the Mg-Ni-Cu compound MgNiCu2 (P4/mmm) was studied in DFT (r2SCAN), where its ratio of absorption cross-section to particle volume for a small sphere suspended in water at wavelengths of 400 to 700 nm equals 18 μm²/μm³ and its ratio of absorption cross-section to particle volume for a small sphere suspended in water at wavelengths of 700 to 1350 nm equals 4.7 μm²/μm³. the cesium chromium fluoride CsCrF6 (R-3m) was studied in r²SCAN+U, where its effective density of states at the valence band edge at room temperature equals 1.4e+21 cm⁻³, its ΔE to next VB (same spin) equals 1.23 eV and its separation of the valence-band edges of the two spin channels equals 1.36 eV. Within r²SCAN+U, the rubidium beryllium molybdenum fluoride RbBe2MoF8 (R-3) is found to have an in-plane (ab) hole effective mass of 34 m0. Within DFT (r2SCAN), the Tb-Zn compound TbZn12 (I4/mmm) is found to have an interband ε_2 at 0.5 eV of 59, an interband ε_2 at 0.75 eV of 52, an interband ε_2 at 1 eV of 43, an interband ε_2 at 1.25 eV of 32, an interband ε_2 at 1.5 eV of 30 and an interband ε_2 at 2 eV of 35. Within r²SCAN+U+rVV10, the cesium cobalt indium chloride CsCo2InCl8 (R-3) is found to have a calculated energy gap of 2.85 eV. Sc6CO3N2 (C2/m) was studied in hybrid DFT (HSE06), where its calculated energy gap equals 0.00 eV. Within hybrid DFT (HSE06), the potassium sodium antimonide K2NaSb (P6_3/mmc) is found to have a calculated minimum direct band gap of 1.00 eV, a bandgap calculated with spin–orbit coupling (SOC) of 0.82 eV and a calculated minimum vertical band gap in the presence of SOC of 0.82 eV. Within DFT (r2SCAN), Hf3PTe3 (I4_132) is found to have a Hf-site V_zz of 6.92 ×10²¹ V/m², an EFG asymmetry parameter η at the Hf site of 0.88, a magnitude of the Hf quadrupole coupling constant of 564 MHz, a highest Hf NQR frequency of 111 MHz, a P-site V_zz of -0.41 ×10²¹ V/m² and an EFG asymmetry parameter η at the P site of 0.00.